Simulation summary

Within r2SCAN ΔSCF, Be on Ga's site next to Cl on O's site in β-Ga2O3 [C2/m] (charge +2, on the O site with 3 Ga at 1.84 to 1.94 Å and the Ga site with 4 O at 1.84 to 1.87 Å, atom: Be with 3 O at 1.57 to 1.62 Å and 1 Cl at 2.31 Å, part of the defect) (remark: such values missed their lab check, which had only other elements; the ground state's spin is unsure; functionals differ on Be's initial-state shifts) is found to have an initial-state part of the Be 1s shift (relative to Be on Ga's site at charge -1) of 1.19 eV and a final-state (screening) part of the Be 1s shift (relative to Be on Ga's site at charge -1) of 0.07 eV.